DFT results

When C$_{6}$N$_{6}$O$_{3}$ (P2$_{1}$, no. 4) (at 2 gigapascals) is calculated with HSE06+D3, the computed bandgap is 3.7 eV.

When Al$_{2}$In$_{4}$N$_{3}$Sb$_{3}$ (P3m1, no. 156) (same cell size and shape as In$_{4}$Al$_{2}$N$_{3}$As$_{3}$) is calculated with WC, the DOS within ~0.4 eV of E$_{F}$ is 0.240 states/eV per atom.

When B$_{12}$Ti (Fm-3m, no. 225) (same cell size and shape as HfB$_{12}$) is calculated with PET-OMat-S (machine-learned potential), the bulk modulus K is 205 GPa.

We ran PET-OMAD-S (machine-learned potential) on BaBi$_{2}$Zn$_{2}$ (P-3m1, no. 164) and found that its elastic stiffness c11 is 62.19 GPa, its elastic stiffness c12 is 21.27 GPa, its elastic stiffness c13 is 31.24 GPa, its elastic stiffness c33 is 47.83 GPa and its elastic stiffness c44 is -6.88 GPa.

We ran HSE06 on As$_{3}$Ga$_{7}$N$_{2}$Sb$_{2}$ (R3m, no. 160) (at 2 gigapascals) and found that its computed bandgap is 0.0 eV.

We ran GW (G₀W₀@HSE06) on C$_{4}$H$_{6}$N$_{2}$Te$_{2}$Ge (Pmmn, no. 59) (at 1 gigapascals) and found that its computed minimum vertical band gap is 4.891 eV.

When GaPtU (P-62m, no. 189) is calculated with SevenNet-l3i5 (machine-learned potential), the bulk modulus K is 123 GPa.

We ran PET-OMAD-S (machine-learned potential) on CaSe$_{3}$TeZn$_{3}$ (R3m, no. 160) (remark: without LO-TO splitting) and found that its highest Γ-point phonon frequency is 264 cm⁻¹.

When F$_{6}$Se (Im-3m, no. 229) (at 6 gigapascals) is calculated with vdW-DF, the electron effective mass is 0.66 m_e.

We ran MACE-MPA-0 (machine-learned potential) on C$_{4}$VWZr$_{2}$ (R-3m, no. 166) and found that its volume per atom is 11 Å³/atom.

We ran HSE06 on F$_{6}$FeK (R-3, no. 148) and found that its maximum local spin moment is 2.756 μB.

We ran TASK on GeS$_{6}$Sn$_{2}$ (R-3, no. 148) (at 4 gigapascals) and found that its computed minimum vertical band gap is 1.962 eV.

We ran PBEsol on Ba$_{2}$BiO$_{6}$Ta (Pmm2, no. 25) (remark: doubtful) and found that its reciprocal of the direction-averaged inverse hole effective mass is 1.102 m_e.

We ran r2SCAN on AgFe2SbTe4 (I-42m) (remark: not the ground state; doubtful: two programs disagree under PBEsol) and found that its c-axis lattice parameter is 12.53 Å and its average Fe-site bond length (4 nearest neighbors) is 2.619 Å.

We ran r2SCAN on Cd$_{2}$Pb$_{2}$Se$_{5}$Sn (C2/m, no. 12) and found that its electron effective mass is 0.19 m_e.

When CoV (Pm-3m) (-0.5% uniaxial strain along [110]) is calculated with PBEsol+DMFT, the computed bandgap is 0.0 eV.